| Crystal | Symmetry | Method | Result |
|---|---|---|---|
| tetragonal ScNiBC | P4/nmm | r²SCAN+rVV10 | density 4.98 g/cm³; energy above competing phases -57 meV/atom; cohesive energy 6.43 eV/atom; states at Fermi level 0.18 per eV per atom |
| orthorhombic LaPtH5 | Amm2 | DFT-r2SCAN | density 7.55 g/cm³; energy above competing phases 47 meV/atom; cohesive energy 3.53 eV/atom |
| monoclinic SiI2Cl | C2/m | rev-vdW-DF2 | density 3.51 g/cm³; energy above competing phases 21 meV/atom |
| monoclinic Lu3RhO6 | P2_1/c | r²SCAN+rVV10 | density 10.09 g/cm³; energy above competing phases 88 meV/atom; cohesive energy 6.78 eV/atom |